{"formula": "PbSnSSe", "sg": "P2/m, no. 10", "case": "-1% [100] uniaxial strain", "xc": "PET-OMat-S (machine-learned potential)", "volume [Å^3/atom]": 27}
{"formula": "Na₂In₂S₃Se", "sg": "C2, no. 5", "xc": "DFT-HSE06", "formation energy [eV per atom]": -1.0}
{"formula": "Sn₄PbGeSi₂", "sg": "Cm, no. 8", "case": "biaxially strained by -1.5% in the (001) plane", "xc": "DFT-HSE06", "volume [Å^3/atom]": 29}
{"formula": "TiMoPt₂Al₄", "sg": "Pmmm, no. 47", "xc": "DFT-HSE06", "formation energy [eV per atom]": -0.7}
{"formula": "rock-salt indium phosphide", "sg": "Fm3̄m, no. 225", "case": "-2.25% [111] uniaxial strain", "xc": "GFN1-xTB (tight binding)", "energy difference ΔE with respect to the unstrained lattice [meV per atom]": 2.417, "σ_uniaxial (tensile > 0) [GPa]": -1.714}
{"formula": "SrMg₃Cd₂", "sg": "P6/mmm, no. 191", "xc": "DFT-PBEsol", "remark": "without LO-TO splitting", "highest optical phonon frequency at Γ [cm⁻¹]": 304}
{"formula": "Li2Tl2STe3", "sg": "C2", "xc": "DFT-r2SCAN", "remark": "doubtful", "ε(0)": 14}
{"formula": "CdMgSn", "sg": "P4/nmm, no. 129", "xc": "TASK", "average DOS within approximately ±0.4 eV of the Fermi level [states/eV per atom]": 0.329}
{"formula": "AlPS₂Te₂", "sg": "P1, no. 1", "xc": "PET-OMAD-S (machine-learned potential)", "bulk modulus K [GPa]": 19}
{"formula": "HfPt5", "sg": "P2/m", "xc": "DFT-PBEsol", "average DOS within approximately ±0.4 eV of the Fermi level [states/eV per atom]": 0.734, "highest zone-center phonon frequency of the computed cell [cm⁻¹]": 183.0}
{"formula": "HfTeH₂", "sg": "R3̄m, no. 166", "xc": "rVV10", "volume [Å^3/atom]": 15}
{"formula": "CdHgZn₂Te₂Se₂", "sg": "P2, no. 3", "xc": "vdW-DF-cx", "volume [Å^3/atom]": 29}